Computed values

According to r2SCAN meta-GGA, an O atom (bonded to 2 In and 2 Ga; 2.98 Å from the defect) at interstitial H (charge +1; as a hydroxyl; nearest metals Ga at 2.5 Å, Ga at 2.5 Å, In at 2.7 Å, In at 2.7 Å and In at 3.0 Å) in amorphous InGaZnO4 quenched at 3 K/ps (remark: not checked against measurements; a learned potential made the glass; without the cell's charged background, about 0.2 eV higher per unit of positive charge; with the core hole its sign may differ) has a ΔEB(O 1s, initial state) with respect to the pristine-film O average of 0.38 eV and an O 1s binding energy shift in the initial-state approximation, relative to the same atom without the defect of 0.15 eV.